Calculations on a neutral I self-interstitial (I_i) in rubidium hexaiodoplatinate (Fm-3m) (36-atom cell, from the pure elements) with r2SCAN (remark: doubtful: it includes the strain energy of another functional's geometry) yield a ΔEf of 1.17 eV. With PBE+D3(BJ), we obtain for INTa (P3m1) a volume per atom of 19.0 Å³ per atom. Calculations on HfO4Sn (Cmmm) with HSE06@PBE yield a calculated band gap of 4.20 eV. Calculations on a freestanding sheet of Pt3S5Se with HSE06 (remark: doubtful: it includes the strain energy of another functional's geometry) yield a mixing enthalpy ΔH_mix with respect to PtSe2 and PtS2 in the same 2D structure of 4.526 meV atom⁻¹.